Simulation summary

Q: What does rVV10 give for a neutral Si vacancy (site 9 of 11) in trigonal GeSi₁₁ (P3m1) (36-atom cell, Si-rich) (remark: doubtful: it includes the strain energy of another functional's geometry)?
A: The E_form is 3.33 eV.

Q: What does PBEsol give for a neutral C vacancy in NaCl-type HfC (32-atom cell, C-rich)?
A: The E_form is 1.40 eV.

Task: estimate the SevenNet-l3i5 (machine-learned potential) result for a neutral Sb vacancy in a sheet of Sb₂Se₂Te (35-atom cell, from the pure elements).
Answer: E_form 0.80 eV

Task: estimate the PBEsol result for a neutral S-on-Se antisite in Cd4S3Se (P3m1) (32-atom cell, from the pure elements).
Answer: E_form -0.16 eV

Q: What does PET-MAD-S 1.6 (machine-learned potential) give for neutral Sb on the Mg site (10-fold site) in rhombohedral Mg₄AlSb (R3̄m) (24-atom cell, from the pure elements)?
A: The E_form is 0.55 eV.

Q: What does PBE give for a neutral N vacancy (next to 3 Ga and 1 In) in trigonal InGaN₂ (P3m1) (36-atom cell, from the pure elements) (remark: doubtful: it includes the strain energy of another functional's geometry)?
A: The E_form is 2.33 eV.

Q: What does PBEsol give for neutral Zr on the Nb site in cubic ZrNb₂ (Fd3̄m) (24-atom cell, Zr-rich)?
A: The E_form is 0.54 eV.

Q: What does PBEsol give for a neutral Ga vacancy (site 1 of 3) in tetragonal InGa₆AlN₈ (P4̄2m) (32-atom cell, from the pure elements) (remark: doubtful: it includes the strain energy of another functional's geometry)?
A: The E_form is 7.53 eV.

Q: What does LAK give for a neutral O vacancy in cubic MgO (Fm3̄m) (32-atom cell, O-rich) (remark: doubtful: it includes the strain energy of another functional's geometry)?
A: The E_form is 7.49 eV.

Task: estimate the PBE result for neutral As on the In site (site 2 of 4) in monoclinic In₄GaAs₄Sb (Cm) (30-atom cell, from the pure elements) (remark: doubtful: it includes the strain energy of another functional's geometry).
Answer: E_form 1.54 eV

Task: estimate the PBEsol result for a neutral W vacancy in orthorhombic TaWN₂ (Imm2) (32-atom cell, from the pure elements).
Answer: E_form -1.67 eV

Task: estimate the PBE result for a neutral Rh vacancy in Cr3Si-type Nb₃Rh (32-atom cell, Rh-rich).
Answer: E_form 4.46 eV

Q: What does PET-OMat-S (machine-learned potential) give for a neutral Te vacancy (site 1 of 4) in hexagonal WMo₃Te₈ (P6̄m2) (36-atom cell, from the pure elements) (remark: doubtful: it includes the strain energy of another functional's geometry)?
A: The E_form is 2.16 eV.

Q: What does PET-OMat-S (machine-learned potential) give for neutral Ge on the Sn site (next to 1 Ge and 3 Sn) in rhombohedral Sn₂GeSi (R3m) (28-atom cell, from the pure elements)?
A: The E_form is -0.23 eV.

Q: What does LDA give for a neutral Ru vacancy in MoRuN2 (P63/mmc) (32-atom cell, from the pure elements) (remark: doubtful: it includes the strain energy of another functional's geometry)?
A: The E_form is -1.79 eV.

Task: estimate the PET-MAD-S 1.6 (machine-learned potential) result for a neutral Ti vacancy in cubic ScTi₃N₄ (Pm3̄m) (32-atom cell, from the pure elements).
Answer: E_form 3.89 eV

Task: estimate the vdW-DF-cx result for a neutral Sb vacancy in Ge2SbGaTe5 (P3m1) (36-atom cell, from the pure elements) (remark: doubtful: it includes the strain energy of another functional's geometry).
Answer: E_form 1.17 eV

Task: estimate the PBE result for a neutral Cd-on-Sn antisite (site 2 of 2) in Cd2Sn3O8 (C2/m) (26-atom cell, from the pure elements).
Answer: E_form 4.95 eV

Q: What does PBEsol give for a neutral Ba vacancy (site 1 of 2) in trigonal Ba₃MgNb₂O₉ (P3̄m1) (30-atom cell, from the pure elements)?
A: The E_form is 9.36 eV.

Task: estimate the PET-OMat-S (machine-learned potential) result for a neutral Ni vacancy in NiSb2 (Pnnm) (24-atom cell, Ni-rich).
Answer: E_form 1.51 eV

Q: What does LAK give for a neutral Lu vacancy in tetragonal LuH₂ (I4/mmm) (under -2% of biaxial strain in the (001) plane, 24-atom cell, H-rich) (remark: doubtful: it includes the strain energy of another functional's geometry)?
A: The E_form is 0.82 eV.

Task: estimate the PBE result for a neutral As vacancy in CuPt-ordered Ga₂PAs (28-atom cell, from the pure elements).
Answer: E_form 3.03 eV

Q: What does SevenNet-l3i5 (machine-learned potential) give for a neutral Al vacancy (site 1 of 2) in Pd3Li3Al2 (Pmm2) (32-atom cell, from the pure elements)?
A: The E_form is 1.56 eV.

Q: What does PET-MAD-S 1.6 (machine-learned potential) give for a neutral Si vacancy (site 1 of 7) in triclinic Sn₅Si₇ (P1) (24-atom cell, Sn-rich)?
A: The E_form is 0.93 eV.